Calculated properties

Calculations on a (110)-oriented Ru2CoNi2Al5 surface (P4mm) (8.3 Å film) with r²SCAN+rVV10 (remark: doubtful: it includes the strain energy of another functional's geometry) yield a surface energy σ of 2.4 J/m^2. Calculations on ordered Ta0.2Nb0.8Mo (P4/mmm) with BEEF-vdW yield a near-Fermi-level density of states (DOS, window half-width ≈ 0.2 eV) of 0.667 states/eV per atom. Calculations on Ca2ZnNBi (P21/m) with HSEsol yield an atomic volume of 22 Å3/atom. With GGA-PBEsol, we obtain for Pt5NiCu6 (Immm) a lowest optical phonon frequency at Γ (imaginary shown as negative) of 77.62 cm-1. With HSE, we obtain for a (100)-oriented Al2BAs3 surface (I-4m2) (7.5 Å film) a calculated direct gap Eg,dir of 1.557 eV. Calculations on a (010)-oriented BaSr2RhO5 surface (Immm) (11.9 Å film) with GGA-PBEsol yield a net magnetic moment μ of 0.1 μB per atom. With r²SCAN, we obtain for the neutral iridium vacancy in V7Ir (I4/mmm) (32-atom cell) a near-Fermi-level density of states (DOS, window half-width ≈ 0.4 eV) of 1.104 states/eV per atom. Calculations on a substitutional molybdenum impurity at the calcium site in CaAl2O4 (P21/m) (1 in 4) with GGA-PBEsol yield a net spin magnetic moment per cell of 4 Bohr magnetons and a maximum spin magnetic moment on a single atom of 2.286 Bohr magnetons. With GGA-PBEsol, we obtain for the (010) surface of Hf2RuPdBi2 (I-42d) (9.0 Å film) an average nearest-neighbor distance of 2.657 Å, a film thickness measured between the outermost atomic centers of 7.366 Å and a shortest nearest-neighbor distance of 2.517 Å. With r²SCAN+SOC, we obtain for the neutral lanthanum vacancy (13-fold site) in La3Rh2C2N3 (I4/mmm) (50-atom cell, from the pure elements) (remark: doubtful: it includes the strain energy of another functional's geometry) an E_form of 3.4 eV. With GGA-PBEsol, we obtain for TaRu3 (P63/mmc) a near-Fermi-level density of states (DOS, window half-width ≈ 0.2 eV) of 1.222 states/eV per atom. With r²SCAN, we obtain for Sc8ZrN6 (R-3) a near-Fermi-level density of states (DOS, window half-width ≈ 0.4 eV) of 0.355 states/eV per atom. Calculations on a (101)-oriented Ca3Al2O6 surface (I4/mmm) (7.2 Å film) with r²SCAN+D4 yield a surface energy σ of 1.2 J/m^2. With LDA, we obtain for As substituting for Se in a sheet of HgTeSe2 (1 in 24) a calculated largest energy gap near the Fermi level of 1.212 eV and a calculated E_gap (HOMO-LUMO) of 0.095 eV. With MS-B86bl, we obtain for the (110) surface of MgIrZn (I4mm) (17.8 Å film) a near-Fermi-level density of states (DOS, window half-width ≈ 0.2 eV) of 0.395 states/eV per atom. Calculations on Pd2P (Fm-3m) with GGA-PBEsol yield a near-Fermi-level density of states (DOS, window half-width ≈ 0.2 eV) of 0.678 states/eV per atom, a mean Fermi velocity ⟨vF⟩ of 5.708 10⁵ m/s, a G_VRH of 40.86 GPa, a VRH Young's modulus of 114.1 GPa, an elastic stiffness c11 of 226.7 GPa and an elastic stiffness c12 of 160.6 GPa. With r²SCAN, we obtain for a (010)-oriented Pb4SnSe4Te surface (Cm) (8.7 Å film) an IP of 4.6 eV. With MACE-MPA-0 (machine-learned potential), we obtain for Pd3Se2 (Cmcm) (remark: without LO-TO splitting) an ω_max(Γ) of 145 cm-1. With LDA, we obtain for a substitutional oxygen impurity at the nitrogen site (next to 3 Al and 1 Sc) in Sc3GaAl2N6 (Cm) (5.56% O) a calculated largest energy gap near the Fermi level of 1.981 eV and a calculated E_gap (HOMO-LUMO) of 0.000 eV. With GGA-PBEsol, we obtain for a neutral V-on-Ag antisite (site 1 of 2) in VPd12Ag3 (P4/mmm) (32-atom cell, from the pure elements) (remark: doubtful) an E_form of -1.0 eV. With r²SCAN+rVV10, we obtain for a substitutional platinum impurity at the nickel site (site 2 of 3) in CaHf2Ni9 (C2/m) (1 in 27) (remark: doubtful) a net spin magnetic moment per cell of 3.946 Bohr magnetons. With SevenNet-0+D3(BJ) (machine-learned potential), we obtain for a substitutional tellurium impurity at the germanium site in cubic inverse perovskite Ca3GeO (1 in 8) a substitution energy E_sub of -1.6 eV. Calculations on a substitutional tellurium impurity at the phosphorus site (next to 2 Ga and 2 In) in ordered In0.6Ga0.4P (I-4m2) (10% Te) with HSE yield a calculated largest energy gap near the Fermi level of 1.278 eV and a calculated E_gap (HOMO-LUMO) of 0.000 eV. With v2-sregTM, we obtain for a substitutional strontium impurity at the sodium site in NaCrF6 (Fm-3m) (1 in 4) (remark: doubtful: the run may have ended in a false, metastable or unconverged electronic or spin state) a near-Fermi-level density of states (DOS, window half-width ≈ 0.4 eV) of 0.417 states/eV per atom. Calculations on WMo3Se8 (Cm) with rev-vdW-DF2 yield an enthalpy of formation of -0.6 eV/atom. Calculations on MgCuAgZn6 (Cm) with GGA-PBEsol yield an average distance between Cu and its 12 nearest neighbours of 2.740 Å and an average distance between Ag and its 12 nearest neighbours of 2.777 Å. Calculations on the neutral tellurium vacancy (site 3 of 4) in ordered Cd0.2Zn0.8Se0.2Te0.8 (Cm) (30-atom cell) with HSE06@PBE yield a calculated largest energy gap near the Fermi level of 1.089 eV and a calculated E_gap (HOMO-LUMO) of 1.089 eV. With rVV10, we obtain for a neutral gold self-interstitial in AuSe6Br2 (P-1) (27-atom cell, from the pure elements) an E_form of 0.7 eV. Calculations on Hf6GaSb2 (P-62m) with HSE yield an atomic volume of 21 Å3/atom. Calculations on a neutral tungsten-on-tantalum antisite in TaW5 (C2/m) (36-atom cell) with r²SCAN yield an average outward movement of the atoms coordinating the defect site of -0.019 Å and a maximum change in position of a host atom of 0.019 Å. With GGA-PBEsol, we obtain for ordered LaSe1.75S0.25 (P1) an enthalpy of formation of -1.8 eV/atom. Calculations on LiAuC2 (P-6m2) with GGA-PBEsol yield a calculated largest energy gap near the Fermi level of 1.121 eV and a calculated E_gap (HOMO-LUMO) of 1.121 eV.